Computed values

W$_2$Nb$_2$Ta in Cmcm, #63, dilute V dopant by r²SCAN → dissolution energy of vanadium -0.08 eV, V solution enthalpy at saturation 0.15 eV, lattice volume change per dissolved vanadium atom -0.7 Å3